Simulation summary

PET-OMAD-S+D3(BJ) (machine-learned potential) predicts that SiO2 [Fd-3m] (-0.5% biaxial strain in the (111) plane) has a lowest optical phonon at the zone centre (negative if imaginary) of -112.4 cm⁻¹.
PBE+SOC gives Sn [Pm-3m] a density of states within about 0.2 eV of the Fermi level of 0.531 states/eV per atom and a mean Fermi velocity of 13.34 10⁵ m/s.